DFT results

| crystal | symmetry | system | functional | remark | result |
|---|---|---|---|---|---|
| triclinic In2Si2S3O3 | P1, no. 1 | uniaxial strain ε = +1% along [001] | r2SCAN | - | strain-induced change in total energy 0.527 meV atom⁻¹; axial stress under uniaxial loading (tensile positive) 0.972 GPa |
| monoclinic In2BaTeSe3 | C2, no. 5 | ε_biax = -2% in the (100) plane | rev-vdW-DF2 | - | strain-induced change in total energy 4.149 meV atom⁻¹; avg. in-plane stress (+ = tension) -1.019 GPa |
| WO3 | P-421m | -1.5% biaxial strain in the (100) plane | r2SCAN | doubtful: the cells may differ in a second way, such as a distortion that only some of them made, so their differences needn't come from the stated change | strain-induced change in total energy -0.952 meV atom⁻¹ |
| monoclinic carbon dioxide (CO2) | C2, no. 5 | -3% (001) biaxial strain, out-of-plane dimension fixed | r2SCAN | - | strain-induced change in total energy 19.11 meV atom⁻¹; avg. in-plane stress (+ = tension) -11.82 GPa |
| tetragonal HgCs2GeSe4 | I-42m, no. 121 | -3.6% uniaxial deformation along [110], cell otherwise fixed | r2SCAN | - | strain-induced change in total energy 4.022 meV atom⁻¹; axial stress under uniaxial loading (tensile positive) -1.119 GPa |
| Sn2Pb3Se2Te3 | R3m | -2.4% uniaxial strain along [1-100], other dimensions held | PBEsol | - | strain-induced change in total energy 4.999 meV atom⁻¹; axial stress under uniaxial loading (tensile positive) -2.245 GPa |
| cubic indium bismuth antimonide (In4BiSb3) | P-43m, no. 215 | uniaxial strain ε = +2.4% along [001] | CAM-B3LYP | - | strain-induced change in total energy 3.553 meV atom⁻¹ |
| zinc-blende CdS | F-43m | +1% uniaxial strain along [001] | r2SCAN+D3(BJ) | - | strain-induced change in total energy 0.167 meV atom⁻¹; axial stress under uniaxial loading (tensile positive) 0.260 GPa |
| trigonal WSTe | P-3m1, no. 164 | ε_biax = +2.4% in the (0001) plane | rev-vdW-DF2 | - | strain-induced change in total energy 14.62 meV atom⁻¹; avg. in-plane stress (+ = tension) 4.588 GPa |
| trigonal magnesium mercury zinc selenide (MgHgZnSe3) | P3m1, no. 156 | ε_biax = -3% in the (11-20) plane | AM05 | - | strain-induced change in total energy 12.17 meV atom⁻¹; avg. in-plane stress (+ = tension) -2.435 GPa |
| wurtzite zinc monosulfide | P6_3mc, no. 186 | ε_biax = -1% in the (10-10) plane | PET-OMAD-S (machine-learned potential) | - | strain-induced change in total energy 1.679 meV atom⁻¹; avg. in-plane stress (+ = tension) -1.404 GPa |
| monoclinic Ag2SiSe3 | P2_1/c, no. 14 | uniaxial strain ε = -3.6% along [010] | PBEsol | - | strain-induced change in total energy 4.099 meV atom⁻¹; axial stress under uniaxial loading (tensile positive) -1.574 GPa |
| BaPb3S4 | Cmmm | +1.6% uniaxial strain along [010], other dimensions held | PET-MAD-S 1.6 (machine-learned potential) | - | strain-induced change in total energy 2.539 meV atom⁻¹; axial stress under uniaxial loading (tensile positive) 1.753 GPa |
| trigonal cesium lithium zinc fluoride (CsLiZnF6) | P312, no. 149 | +1.5% shear, axes [11-20] and [1-100] | HSE06 | - | strain-induced change in total energy -25.64 meV atom⁻¹; shear stress τ -0.400 GPa |
| chalcopyrite magnesium silicon diphosphide | - | +1.5% shear, axes [100] and [001] | PBEsol | - | strain-induced change in total energy 0.722 meV atom⁻¹; shear stress τ 0.745 GPa |
| In2Al2P3As | P-4m2 | +3% uniaxial strain along [110] | r2SCAN | - | strain-induced change in total energy 5.030 meV atom⁻¹; axial stress under uniaxial loading (tensile positive) 2.355 GPa |